{"formula": "Sc2NiH9", "sg": "Immm", "xc": "r2SCAN", "mass per unit volume [g/cc]": 3.41, "energy relative to competing phases [meV per atom]": 332, "cohesion energy [eV per atom]": 2.90, "DOS at the Fermi level [per eV per atom]": 0.17}
{"formula": "Hg4FeSe5", "sg": "Cm", "xc": "r2SCAN", "enthalpy of formation [eV per atom]": -0.24}